Simulation summary

interstitial O near the interface of SiO2 on Si3N4, 1.4 Å into the amorphous Si3N4 from interface 2, bonded to 2 Si at charge +2, bonded to 2 Si at charge -2, Fermi level at the VBM of amorphous Si3N4, against O2 molecules / HSE06 (remark: one site in one model; includes a wider rearrangement of the stack; the defect moves or rebonds away from this site; not converged with the cell's size; its depth differs with its charge; not checked against measurements) / ΔHf (q = +2): -1.05 eV